Simulation summary

r²SCAN gives MgZn2P2 (P-3m1) a Pugh's ductility index (B/G) of 1.83, a longitudinal acoustic velocity of 5.75 km s⁻¹, a transverse speed of sound of 3.23 km s⁻¹, an average sound velocity of 3.60 km s⁻¹, a θ_D of 414 K and a κ_min of 1.0 W m⁻¹ K⁻¹. r²SCAN predicts that Ca2Rh2Ge (C2/c, no. 15) has a C44 of 30.3 GPa, a C55 of 38.4 GPa, a C66 of 39.3 GPa, a C15 of -20.0 GPa, a C25 of 0.8 GPa and a C35 of -8.0 GPa. HSE06 predicts that BaPuCl6 (R-3) has a calculated band gap E_g of 2.82 eV. r²SCAN predicts that Ba3CaMg (Pm-3m, no. 221) has a magnetic polarization J of 0.017 T and a spin polarization at the Fermi level of 25 %.